[r2SCAN+rVV10] ZrO₂(-111) (monoclinic, hydroxylated, bridging OH at 4.5 nm⁻²), Hf atom (bonded to 3 N and 2 C, and to 2 O of the surface) of intact adsorbed HfCp(NMe2)3, coverage 0.75 per nm² (remark: partly dissociated, with a bond stretched by over 18%; at best metastable, as a reacted form is lower; a bond of the surface opens): vertical distance above the highest heavy atom of the adsorbate-free surface = 1.5 Å